* Ca4GeSi (space group R-3m, No. 166): r2SCAN heat capacity per unit mass at constant volume and 298 K 0.543 J/g·K
* CeSiBO5 (space group P3_1, No. 144): r2SCAN+U heat capacity per unit mass at constant volume and 298 K 0.476 J/g·K
* chalcopyrite MgSnAs2 (space group I-42d): r2SCAN+rVV10 heat capacity per unit mass at constant volume and 298 K 0.317 J/g·K
* CdGa4As4Se (space group R3m, No. 160): r2SCAN heat capacity per unit mass at constant volume and 298 K 0.304 J/g·K
* Ag3CrF6 (space group R-3c): r2SCAN+U heat capacity per unit mass at constant volume and 298 K 0.452 J/g·K
* CdIn4P4S (space group R3m): r2SCAN+rVV10 heat capacity per unit mass at constant volume and 298 K 0.311 J/g·K
* Tb2O2S (space group P-3m1): r2SCAN heat capacity per unit mass at constant volume and 298 K 0.276 J/g·K
* chalcopyrite magnesium germanium diphosphide: r2SCAN heat capacity per unit mass at constant volume and 298 K 0.545 J/g·K
* BaTeF (space group C2/m, No. 12): r2SCAN+rVV10 heat capacity per unit mass at constant volume and 298 K 0.253 J/g·K
* Al2SnO4F2 (space group Pnma): r2SCAN heat capacity per unit mass at constant volume and 298 K 0.578 J/g·K
* LiHoP4O12 (space group C2/c): r2SCAN heat capacity per unit mass at constant volume and 298 K 0.573 J/g·K
* 3R-molybdenum(IV) selenide: r2SCAN+rVV10 heat capacity per unit mass at constant volume and 298 K 0.269 J/g·K
* Cu2CoO3 (space group Pmmn, No. 59): r2SCAN+U heat capacity per unit mass at constant volume and 298 K 0.522 J/g·K
* 2H delafossite AuAlO2: r2SCAN heat capacity per unit mass at constant volume and 298 K 0.287 J/g·K
* NaInGe2O6 (space group C2/c, No. 15): r2SCAN heat capacity per unit mass at constant volume and 298 K 0.494 J/g·K
* CHN5O3 (space group Cc, No. 9): r2SCAN+rVV10 heat capacity per unit mass at constant volume and 298 K 0.899 J/g·K